Sc solute atom at the Σ9 (114) symmetric tilt grain boundary about the [1-10] axis in body-centred cubic Mo (substituting on the most compressed Mo site, one solute atom per 0.84 nm²) was studied in r²SCAN (remark: this method missed its lab check), where its solute segregation energy, referenced to a substitutional site in bulk Mo (negative values favour segregation) equals 0.73 eV.